Calculated properties

zinc-blende SiGe, H_i-C_Si, an ordered alloy, charge 0, spin 1/2, about C3v symmetry, nucleus: Si with 4 Ge at 2.35 to 2.40 Å, 2.35 Å from the atom with the most spin, mean of 3 alike
functional: HSE
net unpaired spin inside the atomic Voronoi polyhedron: 0.021 electrons
s-projected spin magnetization within the atom's PAW sphere: -0.002 electrons
p-orbital spin population in the atom's PAW sphere: -0.004 electrons
d-projected spin magnetization within the atom's PAW sphere: 0.005 electrons

amorphous SiO2 surface with an OH density of 4.1 nm⁻², reaction HCOOH → O2CH* + H* (by O-H scission, opening one of the surface's Si-O bonds), 1.45 nm² slab cell, gas phase at 10 Pa
functional: transition-state theory on HSE06-D3(BJ)//r2SCAN+rVV10
remark: r2SCAN+rVV10 missed its lab check on sticking probabilities; a lower path may exist; one patch of a glass that a learned potential made; the slab has a lower form; with estimated vibrations
log10(k/s⁻¹) from the adsorbed state at 250 °C: -0.1

elementary step NH3(ads) + O(ads) → NH2(ads) + OH(ads) on the Si-terminated (111) surface of NiSi2
functional: harmonic transition-state theory on rev-vdW-DF2
remark: this method missed its lab check on barriers; no saddle, as the path falls straight to the products
base-10 logarithm of the per-site reverse rate constant in s⁻¹ at 300 °C and unit coverages: 3.0

clean ruthenium (0001) surface, reaction Hf(NMe2)4 → C8H23HfN4* + H* (by C-H scission; Hf(NMe2)4 = tetrakis(dimethylamido)hafnium) at a full inhibitor layer of ethanol (bound by EtOH → C2H5O* + ½ H2; 5.7 per nm²), 1.57 nm² supercell
functional: rev-vdW-DF2//r2SCAN+rVV10
remark: not checked against measurements; the inhibitors move aside, over an unknown barrier
transition-state energy relative to the separated reactants: 1.25 eV
energy barrier with respect to the adsorbed state: 1.79 eV
ΔETS, inhibited minus uninhibited surface, each at its best site: 4.08 eV
E(adsorbed products) − E(separated reactants): 0.77 eV

amorphous In-Ga-Zn oxide (In:Ga:Zn = 5:1:6), Zn atom (bonded to 4 O; 3.16 Å from the defect) at interstitial H (charge -1; as H on metal; nearest metals Zn at 1.7 Å, Zn at 1.8 Å, Zn at 2.7 Å, Zn at 3.1 Å and Zn at 3.2 Å)
functional: HSE06 on r2SCAN geometries
remark: such values missed their lab check; a learned potential made the glass; usually not the lowest form at this charge
⁶⁷Zn quadrupolar coupling constant C_Q: 24.3 MHz

bare Cu(111), O atom (in OH; bonded to H, and to 3 Cu of the surface) of reacted HO2 (split into OH (on Cu) and O (on Cu)), coverage 1.14 per nm²
functional: r2SCAN ΔSCF on r2SCAN+rVV10 geometries
remark: not checked against measurements; other products may be lower
EB(O 1s) + Φ(adsorbate-free surface) − EB(O 1s of O bonded to 2 H in gas-phase H2O): -3.89 eV
oxygen 1s chemical shift (initial-state part, relative to oxygen bonded to 2 H in H2O vapour, after adding the work function of the surface without adsorbates): 1.07 eV
screening contribution ΔE_scr to the O 1s XPS shift from O with 2 H nearest neighbours in H2O vapour, after adding the surface's pre-adsorption work function: -4.96 eV

Sc(C2H5)I2 on Al/Sc-terminated Al3Sc(111)
functional: r2SCAN+rVV10//rev-vdW-DF2
remark: the same calculation in rev-vdW-DF2 missed its lab check
ΔE_form (ref. Sc(s), CH4(g), HI(g), H2(g)): -4.51 eV

gas-phase dissociative electron capture by [AlI3]2 to give AlI3 and the AlI3⁻ anion
functional: B2GP-PLYP-D3(BJ)//ωB97X-D3(BJ)
remark: not checked against measurements
thermochemical threshold at 0 K: -0.47 eV

amorphous HfO2 surface with an OH density of 6.7 nm⁻², reaction O-H* + Hf(NEtMe)4 → O-Hf(NEtMe)3* + HNEtMe (Hf(NEtMe)4 = tetrakis(ethylmethylamido)hafnium) at a full inhibitor layer of aniline (bound by aniline + OH* → C6H6N* + H2O; 4.2 per nm²), less one molecule per cell,, 1.19 nm² slab cell, gas phase at 10 Pa
functional: transition-state theory on optB88-vdW//r2SCAN+rVV10
remark: not checked against measurements; a surface atom is drawn up, over an unknown barrier; an unconfirmed saddle; crowded by its periodic images; one patch of a glass that a learned potential made; with estimated vibrations
log10(k/s⁻¹) from the adsorbed state at 250 °C: 3.5

CCCH(O)O* dissociation to CCCHO* + O* at the (321) surface of molybdenum
functional: RPBE//rev-vdW-DF2
intrinsic activation energy of the surface step, from the adsorbed reactant: 0.07 eV

perovskite BaTiO3 with 1 Y for Ti and 1 Nb for Ti in 8 formula units, lowest arrangement found, stress-free, space group Cm, pseudocubic axes a ≤ b ≤ c
functional: r2SCAN+rVV10
remark: not checked against measurements; includes local shifts around the defects
site-averaged Ti polar displacement δa: 0.107 Å
average b-axis polar displacement of titanium atoms: 0.107 Å
average polar displacement of Ti along c: 0.181 Å

Cl/Si(100)-(2×1) at one Cl per dimer atom, reaction aniline → NHPh* + H* (by N-H scission, opening one of the surface's Si-Si bonds), 1.18 nm² slab cell, gas phase at 10 Pa
functional: transition-state theory on r2SCAN+rVV10
remark: this method missed its lab check on sticking probabilities; the product can fall back, so it assumes a further step that takes 1 s; with estimated vibrations
log10(net TOF / s⁻¹) at 150 °C, without competing reactions: -15.9
log10(net TOF / s⁻¹) at 250 °C, without competing reactions: -15.6
log10(net TOF / s⁻¹) at 350 °C, without competing reactions: -15.3
log10(net TOF / s⁻¹) at 450 °C, without competing reactions: -15.2

wurtzite ZnO(0001) hydroxylated with 5.6 bridging OH per nm², after adsorption of 7.4 HF per nm², 1.08 nm² surface cell
functional: HSE06//r2SCAN+rVV10
remark: a rebuilt layer, which a real surface needn't reach; the polar slab has an unscreened field
vacuum-referenced VBM of the slab's upper half: -7.02 eV
LUMO level of the upper half of the slab relative to vacuum: -3.99 eV

otherwise H-terminated 4H-SiC(000-1), reaction CH3* + H* → CH2* + H2(g) (elimination from an adsorbed fragment; the group's H leaves with the other site's H) at two neighbouring top atoms (C-CH3 and C-H), 0.98 nm² supercell
functional: transition-state theory on HSE06-D3(BJ)//r2SCAN+rVV10
remark: not checked against measurements
decimal log of the per-second rate constant for surmounting the reaction barrier at 1100 °C: 0.3
decimal log of the per-second rate constant for surmounting the reaction barrier at 1350 °C: 2.7
decimal log of the per-second rate constant for surmounting the reaction barrier at 1600 °C: 4.5

Sb–Lu pair (neutral atoms, isolated), lowest state found, referenced to the free atoms
functional: scalar-relativistic CCSD(T)
remark: not checked against measurements
pair interaction energy at an interatomic distance of 1.8 Å: 9.584 eV
pair interaction energy at an interatomic distance of 2 Å: 2.832 eV
pair interaction energy at an interatomic distance of 2.2 Å: -0.455 eV
pair interaction energy at an interatomic distance of 2.4 Å: -1.831 eV

W (No. 229), Te_W
functional: LAK + defect scattering theory
remark: spin-orbit coupling would change it
residual resistivity per atomic percent in the dilute limit: 9.58 μΩ cm per at.%

bare α-Al2O3(0001), C atom (in CH3Ga; bonded to 3 H and Ga) of reacted GaMe3 (split into CH3Ga (on O) and 2 × CH3 (on Al)), coverage 0.73 per nm²
functional: PBEsol ΔSCF on r2SCAN+rVV10 geometries
remark: its lab check passed, but had no case like this; other products may be lower
C 1s binding energy (referenced to the vacuum level of the adsorbate-free surface, calibrated to one measured line): 289.21 eV

OH/H-terminated Ge(100)-(2×1) (one of each per dimer, all OH on the same side of the dimer row), band of the antisymmetric C-H stretch of CH3 bonded to N (the highest in wavenumber of 3 such; one mode per cell) at the reacting site after the step O-H* + Hf(NEtMe)4 → O-Hf(NEtMe)3* + HNEtMe, cell area 1.3 nm²
functional: rev-vdW-DF2
remark: the product may have lower forms
mean length of the bonds involved in the stretch: 1.101 Å

reaction SiH2Cl2(g) + SiH4(g) → SiH3SiHCl2(g) + H2(g)
functional: ωB97X-D3(BJ)
entropy of reaction at 298 K and 1 bar: -8.5 J/(mol K)
zero-point vibrational energy contribution to the heat of reaction: -11.7 kJ/mol

RuAl (Pm-3m), Zn on Ru's site
functional: PBEsol on r2SCAN geometries
remark: not checked against measurements
solution energy of Zn relative to bulk Zn and bulk Ru: 0.42 eV

gaseous Pb(Me)4, from the crystal with space group Pa-3, 8 formula units per primitive cell
functional: rev-vdW-DF2
μ: 0.00 D
lowest harmonic wavenumber: 13 cm^-1
average lead–carbon bond length: 2.260 Å

Ir (No. 225), unsupported (110) film with a thickness of 1.36 nm, made, 10-layer slab at 300 K, current in the [001] direction
functional: PBEsol + non-self-consistent spin-orbit coupling on rescaled r2SCAN geometries
remark: not checked against measurements
ballistic conductance per unit width: 18.2 G₀/nm
Sharvin conductance per unit area: 1.04 ×10¹⁵ S/m²
ratio of ballistic conductance per cross-sectional area to that of the bulk: 0.533
σ/σ_bulk (same constant τ): 0.238

H/AlN(000-1), reaction In(CH3)3(g) + H* → In(CH3)2* + CH4(g) (exchange with a surface group; the molecule's C atom bonds to the surface group's H atom, and the rest of the molecule stays on the surface) at a surface N atom, H on 3 of every 4 surface atoms, 1.00 nm² slab cell
functional: RPBE//r2SCAN+rVV10
remark: not checked against measurements
activation energy with respect to the adsorbed reactant: 1.25 eV
transition-state energy relative to the separated reactants: 0.81 eV
activation energy of the reverse reaction starting from the adsorbed products: 1.26 eV

gas-phase dissociative ionization e⁻ + NiCl2(thf) → NiCl(thf)⁺ + Cl + 2 e⁻, thf: tetrahydrofuran
functional: ωB97M-V//ωB97X-D3(BJ)
remark: not checked against measurements
thermochemical threshold at 0 K: 10.80 eV